First-principles data

Formula; Space group; System; Theory; Remark; Result
elemental ruthenium; P63/mmc; interstitial H paired with Cl sitting off-centre in the Ru vacancy, pair at 3.47 Å in a cell of 96 lattice sites, no bridging host atoms, 3 Ru in the first shell of Cl, 6 in that of H; RPBE on rescaled r²SCAN geometries; "not checked against measurements; may include binding to the vacancy beside Cl"; E_bind (> 0 attractive, < 0 repulsive) 0.062 eV
gaseous FeF2(CO)3; -; name: tricarbonyldifluoroiron; binary-encounter-Bethe (BEB) theory on G0W0 levels//ωB97X-D3(BJ); not checked against measurements; "total electron-impact ionization cross section at 70 eV 14.0 Å²; total electron-impact ionization cross section at 100 eV 14.8 Å²; total electron-impact ionization cross section at 200 eV 13.3 Å²; total electron-impact ionization cross section at 500 eV 8.76 Å²; total electron-impact ionization cross section at 1000 eV 5.58 Å²"